Calculated properties

## a free-standing (101) film of 6 cation layers cut from tetragonal (P42/nmc) ZrO2, indexed on a 3.6 × 3.6 × 5.2 Å cell, bare, doped with 1 Sn for Zr per 45 Å² cell, dopants in the second cation layer
one-shot HSE06 on r2SCAN+rVV10 orbitals and geometries results
remark: not checked against measurements
solution energy (taking up rutile SnO2 and giving off monoclinic ZrO2): 0.422 eV per Sn